Within PBEsol, Ge2W in I4/mmm is found to have a ΔH_f of 0.0 eV/atom.

Within LDA, Hf2NiAg in #225 is found to have a ΔH_f of -0.1 eV/atom.

HfNi6Sn in P-6m2 was studied in HSE06, where its ΔH_f equals -0.3 eV/atom.

Within LDA, WMoSi2C4 in #156 is found to have a ΔH_f of 0.2 eV/atom.

LaScV2O8 in I-4m2 was studied in r2SCAN, where its ΔH_f equals -3.2 eV/atom.

Zr2ZnAl3 in #166 was studied in GAM, where its ΔH_f equals -0.5 eV/atom.

Sn4PbGeS2Te4 in #8 was studied in PBEsol, where its ΔH_f equals -0.3 eV/atom.

Within TM, Au2Ag3 in #71 is found to have a ΔH_f of -0.1 eV/atom.

Within r²SCAN+rVV10, CaIrGaSi in #160 (remark: doubtful: it includes the strain energy of another functional's geometry) is found to have a ΔH_f of -0.7 eV/atom.

Within r2SCAN, Sn2SiN4 in #11 (remark: doubtful: two programs disagree under PBEsol) is found to have a ΔH_f of -0.2 eV/atom.

In2Sb2TeSe5 in #6 was studied in rVV10, where its ΔH_f equals -0.3 eV/atom.

Within r²SCAN+rVV10, TaNbRh4Al6 in #139 is found to have a ΔH_f of -0.9 eV/atom.

Ba2HfS2Te2 in #139 was studied in AM05 (remark: doubtful: it includes the strain energy of another functional's geometry), where its ΔH_f equals -1.8 eV/atom.

B2PN in #122 was studied in r2SCAN, where its ΔH_f equals -0.5 eV/atom.

Within HSE06, Hf4CoSi in #97 (remark: doubtful: it includes the strain energy of another functional's geometry) is found to have a ΔH_f of -0.3 eV/atom.

Within HSE06, Co3PtSi4 in R3 (remark: doubtful: it includes the strain energy of another functional's geometry) is found to have a ΔH_f of -0.3 eV/atom.